Relaxed structures from a DFT study of a free-standing (011) film of 8 cation layers cut from monoclinic (P21/c) Hf0.5Zr0.5O2; Hf and Zr in alternate planes, with 1 × (O added as a peroxide) on each face per 38 Å² cell

They can include metastable forms, forms that only their symmetry keeps from distorting, and reference structures, such as a clean host or a free molecule. Many lattices were held, and may come from another functional. Learned potentials proposed many of the starting structures, and made any amorphous part.

A film (8 Hf, 34 O and 8 Zr atoms), relaxed in r2SCAN+rVV10:
50
Lattice="5.1073 0 0 0.8419 7.3607 0 0 0 29.4" pbc="T T F"
O 1.431 3.136 6.983
O 3.499 0.04 8.043
O 0.65 2.559 8.105
O 1.684 6.3 8.357
Zr 2.168 4.287 8.492
Hf 1.828 0.793 8.648
O 4.073 4.728 8.986
O 2.886 2.47 9.352
Zr 5.088 6.477 9.647
O 0.19 1.046 10.101
Hf 4.637 3.039 10.17
O 1.109 4.528 10.25
O 3.317 7.282 10.407
O 3.516 3.765 11.69
O 5.726 6.471 11.86
Zr 1.321 0.626 11.973
O 0.687 2.688 12.02
Hf 1.74 4.633 12.299
O 3.112 1.193 12.83
O 2.893 6.19 12.948
Zr 4.224 2.786 13.52
O 5.288 4.735 13.781
Hf 4.663 6.769 13.781
O 0.275 0.909 13.92
O 2.451 3.658 14.059
O 2.681 0.069 15.368
O 4.882 2.823 15.562
Zr 1.336 4.332 15.674
O 5.814 6.386 15.665
Hf 0.925 0.955 15.941
O 3.13 4.875 16.497
O 2.064 2.517 16.627
Zr 4.251 6.468 17.151
O 4.466 1.079 17.432
Hf 3.831 3.118 17.498
O 5.385 4.618 17.618
O 2.445 7.31 17.724
O 2.684 3.834 19.049
O 4.908 6.549 19.211
Zr 0.529 0.722 19.277
O 4.979 2.73 19.346
Hf 0.915 4.618 19.776
O 2.325 1.242 20.018
O 1.965 6.335 20.44
Zr 3.341 2.939 20.865
Hf 3.834 6.806 20.923
O 4.349 4.826 21.106
O 4.527 1.123 21.358
O 1.647 3.654 21.394
O 3.558 0.732 22.417

A film (8 Hf, 34 O and 8 Zr atoms), relaxed in r2SCAN+rVV10:
50
Lattice="5.1073 0 0 0.8419 7.3607 0 0 0 29.1" pbc="T T F"
O 1.429 2.479 6.98
O 3.51 0.019 7.718
O 5.431 3.154 7.727
O 1.674 6.247 8.001
Zr 2.136 4.222 8.17
Hf 1.842 0.751 8.272
O 3.956 4.762 8.846
O 2.783 2.463 9.143
Zr 5.101 6.457 9.367
O 0.203 1.055 9.716
Hf 4.605 3.027 9.882
O 1.11 4.541 9.935
O 3.331 7.276 10.087
O 3.515 3.768 11.424
O 5.733 6.492 11.534
Zr 1.343 0.637 11.632
O 0.678 2.684 11.695
Hf 1.748 4.641 11.989
O 3.117 1.199 12.512
O 2.894 6.202 12.634
Zr 4.227 2.791 13.216
O 5.293 4.747 13.464
Hf 4.669 6.781 13.468
O 0.282 0.917 13.605
O 2.443 3.655 13.754
O 2.688 0.081 15.053
O 4.887 2.833 15.254
Zr 1.341 4.341 15.364
O 5.82 6.395 15.352
Hf 0.931 0.964 15.626
O 3.137 4.884 16.181
O 2.069 2.525 16.318
Zr 4.256 6.477 16.839
O 4.472 1.087 17.118
Hf 3.837 3.125 17.184
O 5.39 4.627 17.307
O 2.453 7.32 17.412
O 2.688 3.841 18.734
O 4.911 6.558 18.897
Zr 0.533 0.727 18.968
O 4.983 2.736 19.032
Hf 0.92 4.627 19.462
O 2.323 1.248 19.724
O 1.966 6.34 20.129
Zr 3.345 2.953 20.546
Hf 3.84 6.809 20.611
O 4.355 4.83 20.788
O 4.528 1.138 21.04
O 1.653 3.664 21.08
O 3.615 0.677 22.12
